Calculated properties

With r²SCAN, we obtain for the point defect Ni(Si) in 3C-SiC [F-43m] (q = -1, 3 unpaired spins) a distance from Ni to C (the 4 nearest C) of 1.98 Å and a stretching force constant between Ni and C (the 4 nearest C) of 6.5 eV/Å².